Simulation summary

We ran rVV10 on MnGeO$_{4}$ (C2/m, no. 12) and found that its softest optical mode frequency at q = 0 (negative if unstable) is 160.3 cm⁻¹.
We ran revTPSS on beta-NbPt$_{3}$ (at 10 GPa) and found that its N(E) within ~0.4 eV of E$_{F}$ is 0.501 states/eV per atom.
When SeO2 (Aea2) is calculated with r2SCAN meta-GGA, the average electron effective mass is 1.28 mₑ.
We ran DFT (PBEsol) on Ni$_{5}$Pd (P4/mmm, no. 123) (spins ferromagnetic) and found that its volume per atom is 11.2 A^3/atom.
When Cu2SiSe3 (Cc) is calculated with DFT (PBEsol), the polycrystalline shear wave velocity is 2.390 km s⁻¹ and the Θ$_{D}$ (elastic) is 291.9 K.
We ran HSE06 hybrid DFT on Cu$_{4}$HF$_{3}$ (Pm$\bar{3}$m, no. 221) and found that its formation energy is -0.63 eV/atom.
We ran HSE06 hybrid DFT on La₂TbAg (Imm2) (remark: not the ground state) and found that its N(E) within ~0.2 eV of E$_{F}$ is 0.899 states/eV per atom, its near-E$_{F}$ spin polarization is -4.85 % and its largest local spin magnetic moment μ$_{spin}$ is 6.217 μB.
When Ga$_{2}$Al$_{4}$Sb$_{3}$As$_{3}$ (P3m1, no. 156) is calculated with r2SCAN meta-GGA, the formation energy is -0.37 eV/atom.
When InAl$_{5}$As$_{4}$P$_{2}$ (P3m1, no. 156) (at 6 GPa) is calculated with DD-r2SCANH, the calculated min. direct gap is 2.861 eV and the optical transition energy (median) is 5.660 eV.
We ran WC on GaB4AsSb4 (R3m) and found that its calculated min. direct gap is 1.250 eV.
We ran r2SCANh on MgCu$_{2}$SnTe$_{4}$ (I$\bar{4}$2m, no. 121) and found that its calculated min. direct gap is 0.943 eV.
When CaSO (Imm2, no. 44) is calculated with r2SCAN+D3(BJ)-ATM, the volume per atom is 17.9 A^3/atom.